non-polar orthorhombic (Pbcn) HfO2 with Sr on 6.25% of the cation sites and compensating vacancies on 3.12% of the O sites, with the dopants filling adjacent cation planes in turn, normal to the polar phase's c axis, stress-free, Hf30Sr2O62 cell; r2SCAN+rVV10; effective coordination number of Sr: 5.6; mean bond length of Sr: 2.466 Å; effective coordination number of Hf: 5.7; mean bond length of Hf: 2.076 Å; effective coordination number of O: 2.8; mean bond length of O: 2.079 Å